| compound | symmetry | measured | method | result |
|---|---|---|---|---|
| Co5Pt4Ni4 | I4/m | - | EAM (force field) | shear modulus (Hill average) 56.71 GPa; Young's modulus (Hill average) 155.4 GPa; elastic constant C11 243.9 GPa; elastic constant C12 170.9 GPa; elastic constant C13 178.7 GPa; elastic constant C33 246.8 GPa |
| CaLa2Ir | R-3m | - | PET-OMAD-S (machine-learned potential) | shear modulus (Hill average) 4.91 GPa; Young's modulus (Hill average) 13.65 GPa; elastic constant C11 32.25 GPa; elastic constant C12 14.15 GPa; elastic constant C13 16.10 GPa; elastic constant C33 30.52 GPa |
| Cs4BeAs2 | R-3m | - | PBE0+SOC | shear modulus (Hill average) 6.08 GPa; Young's modulus (Hill average) 15.84 GPa; elastic constant C11 22.53 GPa; elastic constant C12 10.68 GPa; elastic constant C13 5.57 GPa; elastic constant C33 32.12 GPa |
| Pt2Co4NiIr3Al10 | Cm | - | MACE-MPA-0 (machine-learned potential) | shear modulus (Hill average) 69.49 GPa; Young's modulus (Hill average) 186.8 GPa; highest zone-centre vibration of the computed cell 372.8 cm⁻¹; Poisson's ratio (Hill average) 0.344; longitudinal speed of sound in a polycrystal 5.468 km/s; transverse speed of sound in a polycrystal 2.663 km/s |
| ScAgS2 | P3m1 | - | HSE06 | shear modulus (Hill average) 23.48 GPa; Young's modulus (Hill average) 63.43 GPa; elastic constant C11 112.7 GPa; elastic constant C12 44.49 GPa; elastic constant C13 51.15 GPa; elastic constant C33 119.9 GPa |
| Zr4Au4Al3Ga | P-43m | - | MACE-MPA-0 (machine-learned potential) | shear modulus (Hill average) 43.10 GPa; Young's modulus (Hill average) 113.8 GPa; highest zone-centre vibration of the computed cell 248.0 cm⁻¹; energy of mixing from ZrAuGa and ZrAuAl in the F-43m structure -0.799 meV/atom; Poisson's ratio (Hill average) 0.321; longitudinal speed of sound in a polycrystal 4.381 km/s |
| FrLiHgSe2 | I-4m2 | - | PET-MAD-S 1.6 (machine-learned potential) | shear modulus (Hill average) 15.02 GPa; Young's modulus (Hill average) 37.46 GPa; elastic constant C11 49.20 GPa; elastic constant C12 8.67 GPa; elastic constant C13 15.01 GPa; elastic constant C33 46.89 GPa |
| BaAuGa | P2_13 | - | PET-OMAD-S (machine-learned potential) | shear modulus (Hill average) 5.75 GPa; Young's modulus (Hill average) 16.62 GPa; elastic constant C11 52.06 GPa; elastic constant C12 48.06 GPa; elastic constant C44 11.27 GPa; Poisson's ratio (Hill average) 0.444 |
| Co2Ni3 | I4/mmm | Co0.4Ni0.6 (alloy, Fm-3m): Young's modulus = 199.07 GPa (film, electrodeposited) | EAM (force field) | shear modulus (Hill average) 76.35 GPa; Young's modulus (Hill average) 200.7 GPa; elastic constant C11 310.2 GPa; elastic constant C12 79.04 GPa; elastic constant C13 152.2 GPa; elastic constant C33 232.9 GPa |
| ordered La2S0.5Se2.5 | Immm | - | PET-OMat-S (machine-learned potential) | shear modulus (Hill average) 21.86 GPa; Young's modulus (Hill average) 57.32 GPa; Poisson's ratio (Hill average) 0.311; longitudinal speed of sound in a polycrystal 3.932 km/s; transverse speed of sound in a polycrystal 2.059 km/s; elastic Debye temperature 216.8 K |
| Ag2CdSiS2Se2 | Fmm2 | - | PET-OMAD-S (machine-learned potential) | shear modulus (Hill average) 14.87 GPa; Young's modulus (Hill average) 41.23 GPa; Poisson's ratio (Hill average) 0.386; longitudinal speed of sound in a polycrystal 3.939 km/s; transverse speed of sound in a polycrystal 1.695 km/s; elastic Debye temperature 199.9 K |
| ordered Ta0.25Nb0.75P | Cm | - | PBEsol | shear modulus (Hill average) 115.9 GPa; Young's modulus (Hill average) 293.1 GPa; Poisson's ratio (Hill average) 0.264 |
| Mg2HgZn2Te5 | Imm2 | - | PET-MAD-S 1.6 (machine-learned potential) | shear modulus (Hill average) 16.63 GPa; Young's modulus (Hill average) 43.86 GPa; Poisson's ratio (Hill average) 0.319; longitudinal speed of sound in a polycrystal 3.432 km/s; transverse speed of sound in a polycrystal 1.770 km/s; elastic Debye temperature 186.1 K |
| Y5BiSc2O12 | P1 | - | SevenNet-0 (machine-learned potential) | shear modulus (Hill average) 53.11 GPa; Young's modulus (Hill average) 141.3 GPa; highest zone-centre vibration of the computed cell 584.2 cm⁻¹; energy of mixing from Y3ScO6 and Bi3ScO6 in the R-3 structure 2.213 meV/atom; Poisson's ratio (Hill average) 0.331; longitudinal speed of sound in a polycrystal 6.315 km/s |
| Ba3SiCl2 | Immm | - | PBEsol | shear modulus (Hill average) 13.21 GPa; Young's modulus (Hill average) 33.59 GPa; Poisson's ratio (Hill average) 0.271; longitudinal speed of sound in a polycrystal 3.183 km/s; transverse speed of sound in a polycrystal 1.784 km/s; elastic Debye temperature 182.4 K |
| Cu2HfSe3 | P2_1/m | - | MACE-MPA-0+D3(BJ) (machine-learned potential) | shear modulus (Hill average) 20.21 GPa; Young's modulus (Hill average) 50.97 GPa; Poisson's ratio (Hill average) 0.261 |